[SevenNet-l3i5 (machine-learned potential)] CaLiYIn (F-43m, #216): lowest zone-center optical phonon frequency (negative if imaginary) = 83.51 cm^-1
[PBEsol] Cs2BaCaZnSe4 (Cm), +3% biaxial strain in the (010) plane: lowest zone-center optical phonon frequency (negative if imaginary) = 23.43 cm^-1, one-third of the trace of the high-frequency dielectric tensor = 4.518, orientationally averaged refractive index in the long-wavelength limit = 2.126
[PBEsol] Hg4SSeTe2 (I-42m, #121): lowest zone-center optical phonon frequency (negative if imaginary) = 17.72 cm^-1
[r²SCAN] MgAgCl3 (R-3), +1.5% biaxial strain in the (0001) plane: lowest zone-center optical phonon frequency (negative if imaginary) = 34.34 cm^-1, one-third of the trace of the high-frequency dielectric tensor = 3.250, orientationally averaged refractive index in the long-wavelength limit = 1.803, refractive index difference ne − no = -0.022
[rVV10] Zr2SSe2Te (Pm): lowest zone-center optical phonon frequency (negative if imaginary) = 55.82 cm^-1
[HSE06] SrCaCd2Sn2 (P3m1, #156): lowest zone-center optical phonon frequency (negative if imaginary) = 71.20 cm^-1
[PBE0+SOC] BaO3 (Aea2, #41), 2.5 GPa: lowest zone-center optical phonon frequency (negative if imaginary) = 45.77 cm^-1
[SevenNet-l3i5+D3(BJ) (machine-learned potential)] MgCdHg3S5 (R3m, #160): lowest zone-center optical phonon frequency (negative if imaginary) = 18.71 cm^-1
[r²SCAN] Ti3Mn (Immm, #71), 3 GPa: lowest zone-center optical phonon frequency (negative if imaginary) = 92.83 cm^-1
[PET-MAD-S 1.6 (machine-learned potential)] In3P2As (Imm2, #44): lowest zone-center optical phonon frequency (negative if imaginary) = 60.45 cm^-1, lattice thermal conductivity (κxx + κyy + κzz)/3 at 300 K = 36.41 W m-1 K-1, isotopically pure lattice thermal conductivity κ_pure at 300 K, averaged over x, y and z = 36.51 W m-1 K-1
[LDA] hexagonal MnCoGe (P63/mmc, #194): lowest zone-center optical phonon frequency (negative if imaginary) = 103.2 cm^-1
[PBEsol] magnesium metasilicate post-perovskite (Cmcm, #63), [010] axis strained uniaxially by +2%: lowest zone-center optical phonon frequency (negative if imaginary) = 191.9 cm^-1, lattice thermal conductivity (κxx + κyy + κzz)/3 at 300 K = 14.53 W m-1 K-1, isotopically pure lattice thermal conductivity κ_pure at 300 K, averaged over x, y and z = 14.73 W m-1 K-1 [lab value: unstrained MgSiO3 (enstatite, Pbca): thermal conductivity 4.47 W/(m K) (293 K)]
[r²SCAN] Cu2GeS2Se (Imm2, #44), ε_biax = +0.5% in the (001) plane: lowest zone-center optical phonon frequency (negative if imaginary) = 68.12 cm^-1
[rVV10] Hf2ZrSeTe5 (P3m1, #156): lowest zone-center optical phonon frequency (negative if imaginary) = 18.01 cm^-1
[r²SCAN] Al2Pd3Zn (P4/mmm), on the lattice of Mg2Pd3Zn: lowest zone-center optical phonon frequency (negative if imaginary) = 69.66 cm^-1
[HSE06] SrNb2Ir2 (I4/mmm, #139): lowest zone-center optical phonon frequency (negative if imaginary) = 121.0 cm^-1
[r²SCAN+D3(BJ)] TlSiS3 (P-31m, #162), +1.5% equibiaxial strain in (0001), other strain components zero: lowest zone-center optical phonon frequency (negative if imaginary) = 28.51 cm^-1
[r²SCAN] FrInO2 (I-42d, #122): lowest zone-center optical phonon frequency (negative if imaginary) = 57.34 cm^-1
[r²SCAN] CsKLuInCl6 (R3): lowest zone-center optical phonon frequency (negative if imaginary) = 37.30 cm^-1, one-third of the trace of the high-frequency dielectric tensor = 2.913, orientationally averaged refractive index in the long-wavelength limit = 1.707, refractive index difference ne − no = -0.028
[SG4] ordered Hg0.75Zn0.25Se (R3m, #160), ε_biax = +2% in the (11-20) plane: lowest zone-center optical phonon frequency (negative if imaginary) = 20.58 cm^-1
[MACE-MPA-0 (machine-learned potential)] CdSnO2 (I-42d, #122): lowest zone-center optical phonon frequency (negative if imaginary) = -113.5 cm^-1
[r²SCAN] CdHgZn2S4 (P-42m, #111), applied [110]–[001] shear of +3.6%: lowest zone-center optical phonon frequency (negative if imaginary) = 41.54 cm^-1
[r²SCAN] PdNiGe (P4/nmm), +0.75% biaxial strain in the (110) plane: lowest zone-center optical phonon frequency (negative if imaginary) = 95.65 cm^-1
[EAM (force field)] WPt2Ni (I4/mmm, #139): lowest zone-center optical phonon frequency (negative if imaginary) = 99.79 cm^-1
[PBEsol] ScInAl2N4 (C2/m), at 6 GPa: lowest zone-center optical phonon frequency (negative if imaginary) = 169.6 cm^-1, lattice thermal conductivity (κxx + κyy + κzz)/3 at 300 K = 15.59 W m-1 K-1, isotopically pure lattice thermal conductivity κ_pure at 300 K, averaged over x, y and z = 15.60 W m-1 K-1
[HSE06] Ca6ZrSe8 (Fm-3m): lowest zone-center optical phonon frequency (negative if imaginary) = 76.53 cm^-1
[PBEsol] ordered TiSi0.5Ge0.5 (Cmmm, #65): lowest zone-center optical phonon frequency (negative if imaginary) = 63.72 cm^-1
[vdW-DF2] ZrSe2 (zirconium diselenide) (R3m, #160): lowest zone-center optical phonon frequency (negative if imaginary) = 47.36 cm^-1
[PBEsol] Ti3PdAg2 (P4/mmm, #123): lowest zone-center optical phonon frequency (negative if imaginary) = 76.64 cm^-1
[PBEsol] Li4SrSb2 (R-3m, #166): lowest zone-center optical phonon frequency (negative if imaginary) = 65.15 cm^-1, one-third of the trace of the high-frequency dielectric tensor = 9.514, orientationally averaged refractive index in the long-wavelength limit = 3.084
[r²SCAN+D3(BJ)] Al2SnSi3O11 (P1, #1): lowest zone-center optical phonon frequency (negative if imaginary) = 66.34 cm^-1
[r²SCAN] Ga2AlAs3 (P3m1, #156), +3.6% equibiaxial strain in (0001), other strain components zero: lowest zone-center optical phonon frequency (negative if imaginary) = 40.88 cm^-1